Simulation summary

r2SCAN+rVV10 gives RbTcCl$_6$ in R-3m a mean Bader basin volume V$_{Bader}$ of Rb of 26.2 Å3, a mean Bader basin volume V$_{Bader}$ of Tc of 11.7 Å3 and a mean Bader basin volume V$_{Bader}$ of Cl of 28.5 Å3.
r2SCAN meta-GGA gives Ac$_3$WO$_6$Cl$_3$ in P6$_3$/m a mean Bader basin volume V$_{Bader}$ of Ac of 20.7 Å3, a mean Bader basin volume V$_{Bader}$ of W of 9.2 Å3, a mean Bader basin volume V$_{Bader}$ of O of 12.7 Å3 and a mean Bader basin volume V$_{Bader}$ of Cl of 26.4 Å3.
r2SCAN+rVV10 gives VCl$_5$ (vanadium pentachloride) in P-1 a mean Bader basin volume V$_{Bader}$ of V of 7.8 Å3 and a mean Bader basin volume V$_{Bader}$ of Cl of 26.6 Å3.
r2SCAN meta-GGA predicts that CaZn$_4$ in I4/mmm has a mean Bader basin volume V$_{Bader}$ of Ca of 13.4 Å3 and a mean Bader basin volume V$_{Bader}$ of Zn of 18.8 Å3.
r2SCAN+U predicts that CdCoTeO$_6$ in P-31c has a mean Bader basin volume V$_{Bader}$ of Cd of 14.2 Å3, a mean Bader basin volume V$_{Bader}$ of Co of 6.6 Å3, a mean Bader basin volume V$_{Bader}$ of Te of 8.6 Å3 and a mean Bader basin volume V$_{Bader}$ of O of 12.7 Å3.
r2SCAN meta-GGA gives YMg$_{16}$Al$_{12}$ in I-43m a mean Bader basin volume V$_{Bader}$ of Y of 17.0 Å3, a mean Bader basin volume V$_{Bader}$ of Mg of 8.3 Å3 and a mean Bader basin volume V$_{Bader}$ of Al of 35.4 Å3.
r2SCAN+U gives Na$_5$V$_3$Cl$_{12}$ in P-62m a mean Bader basin volume V$_{Bader}$ of Na of 9.6 Å3, a mean Bader basin volume V$_{Bader}$ of V of 10.7 Å3 and a mean Bader basin volume V$_{Bader}$ of Cl of 29.4 Å3.
r2SCAN meta-GGA predicts that Zr$_2$Mo$_4$Zn$_3$C$_3$ in C2/c has a mean Bader basin volume V$_{Bader}$ of Zr of 14.5 Å3, a mean Bader basin volume V$_{Bader}$ of Mo of 14.5 Å3, a mean Bader basin volume V$_{Bader}$ of Zn of 16.6 Å3 and a mean Bader basin volume V$_{Bader}$ of C of 10.2 Å3.
r2SCAN+rVV10 gives Rb$_2$PoCl$_6$ in Fm-3m a mean Bader basin volume V$_{Bader}$ of Rb of 28.9 Å3, a mean Bader basin volume V$_{Bader}$ of Po of 18.0 Å3 and a mean Bader basin volume V$_{Bader}$ of Cl of 32.2 Å3.
r2SCAN+rVV10 predicts that Ba$_2$CdO$_2$I$_2$ in C2/m has a mean Bader basin volume V$_{Bader}$ of Ba of 26.5 Å3, a mean Bader basin volume V$_{Bader}$ of Cd of 19.4 Å3, a mean Bader basin volume V$_{Bader}$ of O of 16.5 Å3 and a mean Bader basin volume V$_{Bader}$ of I of 46.1 Å3.
r2SCAN+U+rVV10 gives MnF$_3$·3H$_2$O in P2$_1$/c a mean Bader basin volume V$_{Bader}$ of Mn of 7.7 Å3, a mean Bader basin volume V$_{Bader}$ of O of 18.3 Å3, a mean Bader basin volume V$_{Bader}$ of H of 1.6 Å3 and a mean Bader basin volume V$_{Bader}$ of F of 15.6 Å3.
r2SCAN meta-GGA predicts that Fe$_3$InGe$_2$ in P6/mmm has a mean Bader basin volume V$_{Bader}$ of Fe of 12.2 Å3, a mean Bader basin volume V$_{Bader}$ of In of 20.8 Å3 and a mean Bader basin volume V$_{Bader}$ of Ge of 18.0 Å3.
r2SCAN meta-GGA gives Mg2AlSn in P21/m a mean Bader basin volume V$_{Bader}$ of Mg of 7.9 Å3, a mean Bader basin volume V$_{Bader}$ of Al of 31.2 Å3 and a mean Bader basin volume V$_{Bader}$ of Sn of 46.0 Å3.
r2SCAN+rVV10 gives RbSb in P2$_1$/c a mean Bader basin volume V$_{Bader}$ of Rb of 31.8 Å3 and a mean Bader basin volume V$_{Bader}$ of Sb of 50.9 Å3.
r2SCAN meta-GGA predicts that ScMnAu$_4$ in P4/mmm has a mean Bader basin volume V$_{Bader}$ of Sc of 10.1 Å3, a mean Bader basin volume V$_{Bader}$ of Mn of 11.3 Å3 and a mean Bader basin volume V$_{Bader}$ of Au of 21.1 Å3.
r2SCAN meta-GGA gives Mg$_2$Pd$_8$Se in Immm a mean Bader basin volume V$_{Bader}$ of Mg of 5.4 Å3, a mean Bader basin volume V$_{Bader}$ of Pd of 18.5 Å3 and a mean Bader basin volume V$_{Bader}$ of Se of 15.1 Å3.
r2SCAN meta-GGA predicts that Sc$_{11}$Ni$_4$Ga$_9$ in Cmmm has a mean Bader basin volume V$_{Bader}$ of Sc of 11.7 Å3, a mean Bader basin volume V$_{Bader}$ of Ni of 18.6 Å3 and a mean Bader basin volume V$_{Bader}$ of Ga of 23.8 Å3.
r2SCAN meta-GGA predicts that Pt$_7$SnSi$_2$ in I4/mmm has a mean Bader basin volume V$_{Bader}$ of Pt of 18.5 Å3, a mean Bader basin volume V$_{Bader}$ of Sn of 13.9 Å3 and a mean Bader basin volume V$_{Bader}$ of Si of 7.3 Å3.
r2SCAN meta-GGA gives Ba$_2$Ca$_3$Pd$_4$ in P2$_1$/c a mean Bader basin volume V$_{Bader}$ of Ba of 28.8 Å3, a mean Bader basin volume V$_{Bader}$ of Ca of 15.4 Å3 and a mean Bader basin volume V$_{Bader}$ of Pd of 35.6 Å3.
r2SCAN meta-GGA predicts that CaY$_2$Ni$_4$Al$_2$ in C2/m has a mean Bader basin volume V$_{Bader}$ of Ca of 14.2 Å3, a mean Bader basin volume V$_{Bader}$ of Y of 16.8 Å3, a mean Bader basin volume V$_{Bader}$ of Ni of 22.6 Å3 and a mean Bader basin volume V$_{Bader}$ of Al of 13.1 Å3.
r2SCAN meta-GGA gives BaGa$_4$Al$_3$ in P4/mmm a mean Bader basin volume V$_{Bader}$ of Ba of 26.3 Å3, a mean Bader basin volume V$_{Bader}$ of Ga of 24.5 Å3 and a mean Bader basin volume V$_{Bader}$ of Al of 16.0 Å3.
r2SCAN meta-GGA gives Ta$_2$V$_3$Pt in P6$_3$/mmc a mean Bader basin volume V$_{Bader}$ of Ta of 16.5 Å3, a mean Bader basin volume V$_{Bader}$ of V of 12.0 Å3 and a mean Bader basin volume V$_{Bader}$ of Pt of 21.8 Å3.
r2SCAN meta-GGA gives La$_2$Ni$_3$RhSn$_4$ in P-4m2 a mean Bader basin volume V$_{Bader}$ of La of 22.4 Å3, a mean Bader basin volume V$_{Bader}$ of Ni of 16.9 Å3, a mean Bader basin volume V$_{Bader}$ of Rh of 21.6 Å3 and a mean Bader basin volume V$_{Bader}$ of Sn of 22.5 Å3.
r2SCAN meta-GGA gives La$_2$Ni$_4$Sn$_3$Sb in P-4m2 a mean Bader basin volume V$_{Bader}$ of La of 22.4 Å3, a mean Bader basin volume V$_{Bader}$ of Ni of 16.4 Å3, a mean Bader basin volume V$_{Bader}$ of Sn of 23.0 Å3 and a mean Bader basin volume V$_{Bader}$ of Sb of 24.0 Å3.
r2SCAN meta-GGA predicts that AuSe (gold monoselenide) in C2/c has a mean Bader basin volume V$_{Bader}$ of Au of 23.3 Å3 and a mean Bader basin volume V$_{Bader}$ of Se of 22.4 Å3.
r2SCAN meta-GGA gives Ca$_2$LaIrO$_6$ in P2$_1$/c a mean Bader basin volume V$_{Bader}$ of Ca of 12.1 Å3, a mean Bader basin volume V$_{Bader}$ of La of 18.3 Å3, a mean Bader basin volume V$_{Bader}$ of Ir of 11.4 Å3 and a mean Bader basin volume V$_{Bader}$ of O of 13.9 Å3.
r2SCAN meta-GGA predicts that RuZnSn$_4$ in I4/mcm has a mean Bader basin volume V$_{Bader}$ of Ru of 19.4 Å3, a mean Bader basin volume V$_{Bader}$ of Zn of 14.9 Å3 and a mean Bader basin volume V$_{Bader}$ of Sn of 22.8 Å3.
r2SCAN meta-GGA predicts that BaRu$_2$Xe$_5$F$_{22}$ in Fmmm has a mean Bader basin volume V$_{Bader}$ of Ba of 23.0 Å3, a mean Bader basin volume V$_{Bader}$ of Ru of 9.3 Å3, a mean Bader basin volume V$_{Bader}$ of Xe of 33.7 Å3 and a mean Bader basin volume V$_{Bader}$ of F of 15.6 Å3.
r2SCAN+U+rVV10 predicts that LiCo(CO$_3$)$_2$·4H$_2$O in Cc has a mean Bader basin volume V$_{Bader}$ of Li of 3.1 Å3, a mean Bader basin volume V$_{Bader}$ of Co of 7.6 Å3, a mean Bader basin volume V$_{Bader}$ of H of 1.9 Å3, a mean Bader basin volume V$_{Bader}$ of C of 3.4 Å3 and a mean Bader basin volume V$_{Bader}$ of O of 17.0 Å3.
r2SCAN+U predicts that Cs$_2$Mn(AsO$_4$)(CO$_3$) in P2$_1$/m has a mean Bader basin volume V$_{Bader}$ of Cs of 34.4 Å3, a mean Bader basin volume V$_{Bader}$ of Mn of 9.8 Å3, a mean Bader basin volume V$_{Bader}$ of C of 3.4 Å3, a mean Bader basin volume V$_{Bader}$ of As of 8.4 Å3 and a mean Bader basin volume V$_{Bader}$ of O of 17.1 Å3.
r2SCAN meta-GGA predicts that Nb$_6$RhSb in Pm-3 has a mean Bader basin volume V$_{Bader}$ of Nb of 16.3 Å3, a mean Bader basin volume V$_{Bader}$ of Rh of 21.1 Å3 and a mean Bader basin volume V$_{Bader}$ of Sb of 23.0 Å3.
r2SCAN meta-GGA gives Zn$_2$Ga$_{10}$Sn in Fmmm a mean Bader basin volume V$_{Bader}$ of Zn of 15.8 Å3, a mean Bader basin volume V$_{Bader}$ of Ga of 18.4 Å3 and a mean Bader basin volume V$_{Bader}$ of Sn of 27.3 Å3.